Within r²SCAN+rVV10, the etch step (*O)2SiF2 + MeOH(g) → (*O)SiF2(OCH3) + *OH (MeOH breaking the Si-O back bond; once the site has reacted with 1 HF) on (101) surface of α-cristobalite SiO2 with a single-silanol density of 4.9 nm⁻² (1.63 nm² surface cell) is found to have a Si–O distance of the newly created bond at the product geometry of 1.61 angstrom and an O–H distance of the newly created bond at the product geometry of 0.97 angstrom.